First-principles data

According to r2SCAN meta-GGA, hcp cobalt metal has a ΔEf of 0.0 eV atom⁻¹. In the lab, Co (β, fcc, Fm-3m) shows a formation enthalpy of 0.11 kcal/mol (298 K, relative to α hexagonal Co).
At the r2SCAN+rVV10 level, Fe₂SeS₂ (space group Cc, no. 9) shows a ΔEf of -0.4 eV atom⁻¹.
At the r2SCAN+rVV10 level, MgNb₂Ru₂Se₈ (space group C2/m, no. 12) (treated as non-magnetic) shows a ΔEf of -0.8 eV atom⁻¹.
At the r2SCAN meta-GGA level, Pt2Ge3 (space group P21/c) (no spin) shows a ΔEf of -0.4 eV atom⁻¹.